DFT results

Formula  Symmetry  Case  Functional  Energy relative to the unstrained cell [meV/atom]  Mean in-plane stress, positive in tension [GPa]
GaAl₃As₂PSb  Pm, No. 6  -0.5% (001) biaxial strain  PET-OMAD-S (machine-learned potential)  0.490  -0.675